DFT results

Compound & System & Theory & Remark & Result \\
\hline
clean rutile TiO2 (110) surface & ordered monolayer of the alcohol C12H26O (R-OH → RO* + H*, R = dodecyl, H* on a surface anion), packing density 3.49 molecules/nm², 2 per supercell & r²SCAN+rVV10 on rev-vdW-DF2 geometries & this kind of calculation missed its lab check; sensitive to the slab's thickness; such changes were mostly too negative; protons moved, so the layer isn't quite the equation's product & change in work function on coating (the step in the vacuum level, with no band bending) -1.68 eV \\
bare NiAl(110) & ordered monolayer of the carboxylic acid C13H23F3O2 (R-COOH → RCOO* + ½ H2, R = 12,12,12-trifluorododecyl), 4.33 molecules per nm², 1 per cell & rev-vdW-DF2 & this kind of calculation missed its lab check; such changes were mostly too negative & change in work function on coating -0.42 eV \\
Cu(100) (clean surface) & ordered monolayer of the alcohol C8H18O (R-OH → RO* + ½ H2, R = octyl), packing density 5.26 molecules/nm², 2 per supercell & rev-vdW-DF2 & this kind of calculation missed its lab check; such changes were mostly too negative & change in work function on coating -1.31 eV \\
bare Pt(111) & ordered monolayer of the carboxylic acid C12H24O2 (R-COOH → RCOO* + ½ H2, R = undecyl), 5 molecules per nm², 1 per cell & BEEF-vdW on rev-vdW-DF2 geometries & this kind of calculation missed its lab check; such changes were mostly too negative & change in work function on coating -1.93 eV \\
Rh(111) (clean surface) & ordered monolayer of the phosphonic acid C12H11O3P (R-PO(OH)2 → RPO3H* + ½ H2, R = biphenyl-4-yl), packing density 3.22 molecules/nm², 1 per supercell & rev-vdW-DF2 & this kind of calculation missed its lab check; such changes were mostly too negative & change in work function on coating -1.35 eV \\
hydroxylated monoclinic HfO2(-111), with 2.3 terminal OH and 2.3 bridging OH per nm² & ordered monolayer of the aminosilane C16H37NSi (O-H* + R-SiMe2(NMe2) → O-SiMe2R* + HNMe2, R = dodecyl), 2.29 molecules per nm², 1 per cell & optB88-vdW on rev-vdW-DF2 geometries & this kind of calculation missed its lab check; such changes were mostly too negative & change in work function on coating (the step in the vacuum level, with no band bending) -0.38 eV \\
adsorbate-free MgO(100) & ordered monolayer of the phosphonic acid C6H7O3P (R-PO(OH)2 → RPO3H* + H*, R = phenyl, H* on a surface anion), packing density 3.79 molecules/nm², 2 per supercell & rev-vdW-DF2 & this kind of calculation missed its lab check; such changes were mostly too negative; protons moved, so the layer isn't quite the equation's product; the molecules pull a cation off the surface, and may etch it & change in work function on coating (the step in the vacuum level, with no band bending) -0.69 eV \\
bare TiN(100) & ordered monolayer of the alcohol C10H5F17O (R-OH → RO* + ½ H2, R = 1H,1H,2H,2H-perfluorodecyl), 2.8 molecules per nm², 1 per cell & rev-vdW-DF2 & this kind of calculation missed its lab check; such changes were mostly too negative & change in work function on coating 0.79 eV \\